| Compound | Theory | Separation work [J m-2] | Shortest nearest-neighbor distance across the interface [angstrom] | Interface dipole Δ [eV] |
|---|---|---|---|---|
| F-43m GaAs(110) on Pbam PbZrO3(001) | r2SCAN+rVV10 | 0.726 | 1.94 | 1.91 |
| film of SnF4(001) on PbZrO3(001) | r2SCAN+rVV10 | 0.604 | 2.29 | 1.95 |
| film of SrF2(111) on Bi2Se3(0001) | r2SCAN+rVV10 | 0.284 | 3.41 | 0.290 |
| film of ScPdSb(100) on LaOBr(001) | r2SCAN+rVV10 | 0.342 | 2.77 | 0.479 |